(100)-oriented SrTe2 surface [I4/mcm], 10.4 Å thick layer by mBEEF => E_vac − E_VBM 5.22 eV
AlMnY3S7 [P6_3] by N12 (remark: not the ground state; doubtful) => calculated largest energy gap near the Fermi level 0.291 eV
ZrP2O7 [Pnnm], (001) surface, 10.9 Å film by TASK => electron affinity (EA) 4.58 eV
(001)-oriented BiOsSe surface [P2_1/c], 12.0 Å thick layer by HISS (remark: doubtful: the run may have ended in a false, metastable or unconverged electronic or spin state) => work function φ 4.78 eV
InSc2Se [R-3m], Ge_In center, 1 in every 7 substituted by r²SCAN => a 3.747 Å, lattice parameter c 21.93 Å, mean dopant–neighbour distance over the 6 closest atoms 2.772 Å, change in average atomic volume -0.805 %
Sr5Si2As [I4/mcm], neutral V_Si center, 32-atom supercell, referenced to the pure elements by MS-PBEl (remark: doubtful: it includes the strain energy of another functional's geometry) => formation enthalpy 2.03 eV
(11-20)-oriented Bi2BaO6 surface [P-31m], 8.4 Å thick layer by r²SCAN => electron affinity (EA) 5.77 eV
AgTi2 [I4/mmm], As_Ti center, 1 in every 18 substituted by HSE06 => substitutional energy -0.83 eV
ordered Sn0.375Ge0.375Si0.25 [Pm] by r²SCAN => DOS within ~0.4 eV of E_F 0.044 states/eV per atom
AlCu9NiRu [P3m1] by r²SCAN+rVV10 => DOS within ~0.4 eV of E_F 0.578 states/eV per atom
(110)-oriented PdRb2F3Cl surface [Amm2], 7.1 Å thick layer by HISS => electron affinity (EA) 1.77 eV
(010)-oriented ordered AgCl0.5Br0.5 surface [Fmm2], 5.9 Å thick layer by HSEsol => E_vac − E_VBM 6.89 eV
double perovskite ReCdBa2O6, Lu_Ba center, 1 in every 8 substituted by GAM => DOS within ~0.4 eV of E_F 0.361 states/eV per atom, spin polarization ratio near the Fermi energy 84.97 %, total spin moment per cell 5 μ_B, largest atomic spin magnetic moment 0.928 μ_B
beta-Ti4Bi2O11, vanadium dopant on a titanium site (site 2 of 2), 1 in every 8 substituted by HSE06 (remark: doubtful: it includes the strain energy of another functional's geometry) => substitutional energy 1.89 eV
(110)-oriented ZnPdZrMg surface [F-43m], 18.3 Å thick layer by r²SCAN => E_surf 1.51 J/m^2
YScAuAg [F-43m], (110) surface, 4.9 Å film by PBEsol (remark: doubtful) => DOS within ~0.2 eV of E_F 1.040 states/eV per atom